{"formula": "amorphous SiO2 with 4.1 OH per 100 Å² of surface", "case": "reaction O-H* + HfCl4 → O-HfCl3* + HCl at a full inhibitor layer of 2,2,6,6-tetramethyl-3,5-heptanedione (enol) (bound by Hthd + OH* → C11H19O2* + H2O; 1.4 per nm²), less one molecule per cell,, supercell area 1.45 nm², p_gas = 10 Pa", "xc": "transition-state theory on optB88-vdW//r2SCAN+rVV10", "remark": "not checked against measurements; one patch of a glass that a learned potential made; the slab has a lower form; with estimated vibrations", "log10 of the net rate per site in s⁻¹ at 150 °C, ignoring competing reactions": 4.2, "log10 of the net rate per site in s⁻¹ at 250 °C, ignoring competing reactions": 4.1, "log10 of the net rate per site in s⁻¹ at 350 °C, ignoring competing reactions": 4.1}
{"formula": "β-Si3N4(0001) with Cl and NH coverages of 6.0 and 6.0 nm⁻²", "case": "reaction Cl* + BuSH → SBu* + HCl (BuSH = butanethiol), supercell area 1.50 nm², p_gas = 10 Pa", "xc": "transition-state theory on optB88-vdW//r2SCAN+rVV10", "remark": "r2SCAN+rVV10 missed its lab check on sticking probabilities", "log10 of the net rate per site in s⁻¹ at 150 °C, ignoring competing reactions": -18.1, "log10 of the net rate per site in s⁻¹ at 250 °C, ignoring competing reactions": -14.9, "log10 of the net rate per site in s⁻¹ at 350 °C, ignoring competing reactions": -12.8, "log10 of the net rate per site in s⁻¹ at 450 °C, ignoring competing reactions": -11.2}